| formula | symmetry | theory | theoretical E_g [eV] |
|---|---|---|---|
| IrGe2 | No. 225 | r²SCAN | 0.0 |